| crystal | symmetry | case | theory | remark | result |
|---|---|---|---|---|---|
| Ti₄SiGeW₂C₈ | Cm, No. 8 | - | OFR2 | doubtful: it includes the strain energy of another functional's geometry | formation energy 0.0 eV per atom |
| Co3AuN | Pm-3m | neutral Au vacancy, 35-atom cell | DFT (r2SCAN) | - | density of states within about 0.4 eV of the Fermi level 0.546 states/eV per atom; spin polarisation near the Fermi level -69.22 %; net spin moment of the cell 36.25 μB; largest spin moment on one atom 1.733 μB |